Calculated properties

r2SCAN+U predicts that Ni2 O8 P2 Sr1 (space group P-1, No. 2) has a Ni 3d electron count per atom (filled states) of 8.2, a centroid of the occupied Ni 3d PDOS (E$_{VBM}$ = 0) of -2.58 eV, a P 3p electron count per atom (filled states) of 1.0, a centroid of the occupied P 3p PDOS (E$_{VBM}$ = 0) of -5.39 eV, an O 2p electron count per atom (filled states) of 5.1 and a centroid of the occupied O 2p PDOS (E$_{VBM}$ = 0) of -3.17 eV. r²SCAN gives Ni1 Pd4 (space group R-3m, No. 166) a partial DOS of Ni 3d states at E$_{F}$ per eV and Ni atom of 0.41 and a partial DOS of Pd 4d states at E$_{F}$ per eV and Pd atom of 0.78. r2SCAN+U+rVV10 predicts that Ag1 Br6 Mn1 Tl2 (space group R-3, No. 148) has an on-site magnetic moment m_Ag of -0.18 Bohr magnetons, an on-site magnetic moment m_Mn of 4.27 Bohr magnetons and an on-site magnetic moment m_Br of -0.05 Bohr magnetons. r2SCAN+SOC gives Ca3 I8 Mn1 (space group R-3m, No. 166) a magnetocrystalline anisotropy coefficient of 0.0059 MJ/m³ and a magnetic anisotropy ΔE of 0.017 meV per magnetic atom.